First-principles data

When the reaction O-SiH(NMe2)2* + H2O2 → O-Si(NMe2)2(OH)* + H2O (oxidant's insertion; following O-H* + SiH(NMe2)3 → O-SiH(NMe2)2* + HNMe2; the grafted Si is bonded to one O of the surface) on α-cristobalite SiO2(101) with 4.9 Q3 silanols (single Si-OH) per nm² (1.63 nm² surface cell) is calculated with HSE06-D3(BJ)//r2SCAN+rVV10 (remark: not checked against measurements), the adsorption energy prior to reaction, negative for binding is -0.68 eV, the ΔE_rxn from the separated reactants to the separated products is -4.65 eV, the overall reaction energy at the best site found, separated reactants to separated products is -4.75 eV, the reaction energy ΔE, separated reactants → adsorbed products (before desorption) is -5.34 eV and the desorption energy E_des (gaseous product) is 0.69 eV. We ran ωB97M-V//r2SCAN+rVV10 on the reaction SiCl2(g) + Cl* → SiCl3* (insertion in a surface bond) at a surface Si atom on Cl-covered Si(001)-2×1, strained by −3.0% in its plane (2.22 nm² cell) (remark: not checked against measurements) and found that its adsorption energy prior to reaction, negative for binding is -0.32 eV and its reaction energy from separated reactants to product is -1.26 eV.